First-principles data

Y₄ScSiTe₅ (C2/m) was studied in HSE (remark: doubtful: it includes the strain energy of another functional's geometry), where its energy of mixing ΔE_mix (reference states: Sc₅SiTe₅ and Y₅SiTe₅, both in space group C2/m) equals 23.82 meV/atom.